First-principles data

Within r2SCAN+rVV10, triclinic MoO6W [P-1] is found to have a formation enthalpy of -2.21 eV/atom.